Computed values

Crystal & Case & Method & Remark & Result \\
\hline
amorphous SiO2 with a monoclinic HfO2(001) overlayer & O vacancy (charge +2; 0.6 Å into the amorphous SiO2 from the interface; nearest its centre are O at 1.6 Å, Si at 1.8 Å and O at 1.9 Å) in a stack & PBEsol on HSE06 geometries & atoms' shifts narrowly missed their lab check; one small model of the interface; atoms move off their sites & defect-induced initial-state O 1s core-level shift for one atom 1.6 Å from the defect center 2.29 eV; defect-induced initial-state Si 2p core-level shift for one atom 1.8 Å from the defect center 1.51 eV; defect-induced initial-state O 1s core-level shift for one atom 1.9 Å from the defect center 0.77 eV; defect-induced initial-state Hf 4f core-level shift for one atom 2.3 Å from the defect center 0.75 eV; defect-induced initial-state O 1s core-level shift for one atom 2.4 Å from the defect center 0.94 eV; defect-induced initial-state Si 2p core-level shift for one atom 2.5 Å from the defect center 1.34 eV \\
amorphous Al2O3 on amorphous InGaZn4O7 & O vacancy with added F (charge +1; 1.0 Å into the amorphous InGaZn4O7 from the interface; nearest its centre are F at 0.0 Å, In at 2.1 Å and In at 2.1 Å) in a stack & PBEsol on HSE06 geometries & atoms' shifts narrowly missed their lab check; one small model of the interface; includes a wider rearrangement of the stack & defect-induced initial-state O 1s core-level shift for one atom 3.6 Å from the defect center 0.05 eV; defect-induced initial-state Al 2p core-level shift for one atom 3.6 Å from the defect center -0.16 eV; defect-induced initial-state O 1s core-level shift for one atom 3.7 Å from the defect center 0.15 eV \\
amorphous ZrO2 on amorphous Al2O3 & interstitial H (charge +1; 4.1 Å into the amorphous ZrO2 from the interface; nearest its centre are H at 0.0 Å, O at 1.0 Å and O at 2.3 Å) in a stack & PBEsol on HSE06 geometries & atoms' shifts narrowly missed their lab check; one small model of the interface & defect-induced initial-state O 1s core-level shift for one atom 1.0 Å from the defect center 1.37 eV; defect-induced initial-state O 1s core-level shift for one atom 2.3 Å from the defect center 0.12 eV; defect-induced ΔE_B(O 1s) (initial state, one atom 2.5 Å from the defect center, lower of 2 distinct values there) 0.02 eV; defect-induced initial-state O 1s binding-energy shift for one atom 2.5 Å from the defect center (higher-valued of 2 site types at that distance) 0.14 eV; defect-induced initial-state O 1s core-level shift for one atom 2.7 Å from the defect center 0.06 eV; defect-induced ΔE_B(Zr 3d) (initial state, one atom 2.7 Å from the defect center, lower of 2 distinct values there) 0.18 eV \\
amorphous HfO2/amorphous In2O3 heterostructure & O vacancy with added F (charge +1; 5.5 Å into the amorphous HfO2 from the interface; nearest its centre are F at 0.0 Å, Hf at 2.1 Å and Hf at 2.1 Å) in a stack & PBEsol on HSE06 geometries & atoms' shifts narrowly missed their lab check; one small model of the interface & defect-induced initial-state O 1s core-level shift for one atom 3.4 Å from the defect center 0.11 eV; defect-induced initial-state O 1s core-level shift for one atom 3.5 Å from the defect center 0.12 eV; defect-induced initial-state O 1s core-level shift for one atom 3.6 Å from the defect center 0.16 eV \\
amorphous Hf0.5Zr0.5O2/amorphous SiO2 heterostructure & O vacancy (charge 0; 3.1 Å into the amorphous SiO2 from the interface; nearest its centre are Si at 1.4 Å, Si at 1.4 Å and O at 2.2 Å) in a stack & PBEsol on HSE06 geometries & atoms' shifts narrowly missed their lab check; one small model of the interface & initial-state O 1s BE shift due to the defect for the atom with the highest of 3 distinct values 2.6 Å from its center 0.13 eV; defect-induced initial-state O 1s core-level shift for one atom 2.7 Å from the defect center -0.05 eV; defect-induced initial-state O 1s core-level shift for one atom 3.1 Å from the defect center 0.06 eV; defect-induced initial-state Si 2p core-level shift for one atom 3.2 Å from the defect center 0.08 eV; defect-induced initial-state Si 2p core-level shift for one atom 3.3 Å from the defect center 0.01 eV; defect-induced ΔE_B(O 1s) (initial state, one atom 3.3 Å from the defect center, lower of 2 distinct values there) 0.09 eV \\
HfO2/SiO2/Si(110) & O vacancy (charge 0; 2.9 Å into the amorphous HfO2 from the SiO2/HfO2 interface nearest the channel's upper face; nearest its centre are Hf at 2.1 Å, Hf at 2.1 Å and Hf at 2.2 Å) in a stack & PBEsol on HSE06 geometries & atoms' shifts narrowly missed their lab check; one small model of the interface & defect-induced initial-state O 1s core-level shift for one atom 3.5 Å from the defect center -0.07 eV; defect-induced initial-state Hf 4f core-level shift for one atom 3.7 Å from the defect center -0.03 eV; defect-induced initial-state O 1s core-level shift for one atom 3.7 Å from the defect center -0.04 eV; defect-induced initial-state O 1s core-level shift for one atom 3.8 Å from the defect center -0.06 eV \\